DFT results

Compound  Symmetry  System  Functional  Remark  E_form [eV]
WSiC2  P3m1  v_C× (next to 1 Si and 3 W), pure-element reservoirs, 32-atom supercell  PET-MAD-S 1.6 (machine-learned potential)  -  0.6
Ta4C3  R3m  v_Ta× (site 1 of 4), 28-atom cell, C-rich growth conditions  PBE  -  3.5
ordered Ge0.4Si0.6  R3m  v_Ge× (site 1 of 4), 40-atom cell, Ge-rich growth conditions  PBEsol  doubtful: it includes the strain energy of another functional's geometry  3.3
antimony(III) iodide  P-31m  Li_i×, 24-atom cell, I-rich growth conditions  revPBE+D3(BJ)  -  -1.2
La5Sb3  P63/mcm  neutral La interstitial, 32-atom cell, Sb-rich  PBE  -  3.0
LiMg2Pt  Fm-3m  v_Pt×, pure-element reservoirs, 32-atom supercell  PBE  doubtful: it includes the strain energy of another functional's geometry  2.9
Cu3Al5  Pmm2  Al_Cu× (site 1 of 2), 32-atom cell, Cu-rich growth conditions  PBE  -  0.5
C16 Zr2Ni  I4/mcm  neutral C interstitial, 24-atom cell, Ni-rich  PET-OMat-S (machine-learned potential)  -  0.1
ordered Mg0.25Zn0.75O  P-43m  v_Zn×, pure-element reservoirs, 32-atom supercell  LDA  doubtful: it includes the strain energy of another functional's geometry  6.4
Hf2GeSiTe2  P-4m2  neutral O interstitial, 24-atom cell, from the pure elements  MACE-MPA-0 (machine-learned potential)  -  -2.6
2H-tungsten(IV) sulfide  P63/mmc  S_W×, 24-atom cell, W-rich growth conditions  revTPSS  doubtful: it includes the strain energy of another functional's geometry  7.1
GeSi4  C2/m  neutral Ge-on-Si antisite (site 1 of 4), 30-atom cell, Si-rich  MACE-MPA-0 (machine-learned potential)  -  0.0
NbWS2Se2  P-6m2  v_S×, pure-element reservoirs, 24-atom supercell  optB88-vdW  doubtful: it includes the strain energy of another functional's geometry  3.8
MgZnO2  R-3m  neutral O vacancy (next to 6 Mg), 32-atom cell, from the pure elements  PBEsol  -  6.8
Nb6CN2  P-3m1  C_i×, pure-element reservoirs, 36-atom supercell  MACE-MPA-0 (machine-learned potential)  -  -0.6
ordered Ge0.5Si2.5N4  Pm  v_Si× (site 4 of 5), pure-element reservoirs, 28-atom supercell  LDA  doubtful: it includes the strain energy of another functional's geometry  12.2